First-principles data

PET-MAD (a learned potential) predicts that aluminum migrating through the Si⁰-Si³⁺-O linkage of a rough SiO2/Si(001) interface (entry 19, with Si-Si distance 2.35 Å and Si-O-Si bond angle 140°) has an energy change in the hop of 1.22 eV and a migration barrier of 1.39 eV. PET-MAD (a learned potential, unrelaxed) predicts that B for Si in plane 2 (site 1, with 4 Si as neighbours) at a contact of amorphous Ti0.33Si0.67 on Si, sample 1 has a segregation energy from the bulk of -0.134 eV. PET-MAD (a learned potential) predicts that magnesium migrating along the Si(I)–O–Si(II) linkage with a bond angle of 130° at the interface between (111)-oriented silicon and SiO2 (model E, across 14) has a formation energy relative to the atom in crystalline Si of -0.967 eV and a migration barrier of 0.817 eV. DFT (r2SCAN) predicts that a Σ7(123) grain boundary in Cu with C in hole 1 and C in hole 2 has a segregation energy per defect of -0.803 eV, a boundary energy of -0.114 J/m² and an excess volume of 0.517 Å. PET-MAD (a learned potential) gives the Σ19(331) Cu GB with V_Cu (tight site, supercell ×2) a segregation energy per defect of -0.809 eV and an excess volume of 0.328 Å. PET-MAD (a learned potential, unrelaxed) gives S substituting for Ge in plane 2 at the interface of amorphous Ti0.50(Si,Ge)0.50 on Si0.5Ge0.5 (site 4, with 1 Ti, 2 Ge and 2 Si neighbors, sample 1) a segregation energy from the bulk of -0.579 eV. DFT (r2SCAN) predicts that the Ru grain boundary on (21-30) with interstitial hole 2 occupied by O has a segregation energy per defect of -2.18 eV, a boundary energy of 0.729 J/m², an excess volume of 0.423 Å and a specific resistance of 0.7788 fΩ m². LDA (VASP, on a learned potential's structure) gives a Σ = 3 (111) boundary in molybdenum with the atom at its spacious site removed a segregation energy per defect of -2.85 eV.